First-principles data

initially bare Ir(100), after adsorbing 27.2 F per nm² (1.18 nm² cell) was studied in r2SCAN+rVV10 (remark: a rebuilt layer, which a real surface needn't reach; from a provisional projection), where its mean F-Ir ICOHP for added F bonded to 2 Ir equals -2.59 eV and its avg. F-Ir bond order from ICOBI, added F on 2 Ir equals 0.30.